## ordered WS0.25Te1.75 (space group P3m1), I_Te (site 1 of 7), 1 out of 28
HSE06 results
calculated largest gap near EF: 0.495 eV
calculated HOMO-LUMO energy gap ΔEHL: 0.000 eV

## InGa3Te2Se2 (space group Cm), nanosheet, 2 ML
HSE06+D3 results
remark: doubtful
electron affinity χ: 4.52 eV